DFT results

Compound & System & Functional & Remark & Result \\
\hline
α-cristobalite SiO$_2$(101) surface with 4.9 single silanol groups per nm² & band of the O-H stretch of OH bonded to Si (one mode per cell) at the reacting site before the step O-SiMe3* + SiCl4 → O-SiCl3* + SiMe3Cl (earlier: SiMe3(NMe2) binds at O-H and loses NMe2 as HNMe2), 1.6 nm² cell & rev-vdW-DF2 & not checked against measurements & out-of-plane IR intensity per cell 30 km/mol \\
unfunctionalized RuAl(110) & ordered monolayer of the phosphonic acid C8H19O3P (R-PO(OH)2 → RPO3* + H2, R = octyl), 3.99 molecules per nm², 1 per cell & rev-vdW-DF2 & not checked against measurements; r2SCAN+rVV10's magnetism here may be an artefact & energy change per molecule on reaction of the gas with the uncoated surface (negative if energy is released) -2.41 eV; area-normalized reaction energy with respect to the uncoated substrate and the vapor (negative values favorable) -9.6 eV/nm²; WF of the uncoated surface 4.96 eV \\
amorphous ZrSiO4 & reaction Si-O + H2 → Si-H + H-O of one molecule with one Si-O bond, at one 1.67 Å bond picked for a low product, with the attacked Si bonded to 4 O, and the leaving O to 1 Si and 2 Zr at angles of 98° and 105° to the bond, before the molecule comes & r2SCAN+rVV10 & a learned potential made the glass & Bader charge on the attacked Si atom 3.22 e; net Bader charge on the departing O -1.48 e \\
reaction Hf(CH3)2Cp2* → Hf(CH3)2(Cp)* + (Cp)* on Si-terminated HfSi(210) (axes b < c < a) & - & harmonic transition-state theory on r2SCAN+rVV10//rev-vdW-DF2 & the same calculation in rev-vdW-DF2 missed its lab check on barriers; DFT didn't follow the whole path & log₁₀ of the forward rate constant k$_f$ (s⁻¹) at 200 °C -0.9; log₁₀ of the forward rate constant k$_f$ (s⁻¹) at 300 °C 1.4; log₁₀ of the forward rate constant k$_f$ (s⁻¹) at 400 °C 2.9; log10(k$_{rev}$/s⁻¹) at 300 °C, per site at unit coverages -8.3; log10 of the reactive sticking coefficient at 300 °C -4.9 \\